- SrPdGe2 (Cmcm): r²SCAN modulus of the palladium nuclear quadrupole coupling e²Qq/h 56.7 MHz, max. NQR freq. (Pd) 15.7 MHz
- Ca2Pd3As2 (C2/m): r²SCAN modulus of the arsenic nuclear quadrupole coupling e²Qq/h 78.3 MHz, max. NQR freq. (As) 40.1 MHz